- TiSiC2 (R3m): HSEsol calculated maximum bandgap in the neighbourhood of the Fermi energy 2.084 eV, calculated E_gap (HOMO-LUMO) 2.084 eV
- rutile stannic oxide (P42/mnm), F_{i} (q = 0) defect, 24-atom simulation cell: HSE06@PBE calculated maximum bandgap in the neighbourhood of the Fermi energy 1.842 eV, calculated E_gap (HOMO-LUMO) 1.842 eV, M_tot per cell 1 μB, largest local spin magnetic moment μ_spin 0.280 μB [measured: undoped SnO2 (P42/mnm): band gap 3.6 eV (bulk)]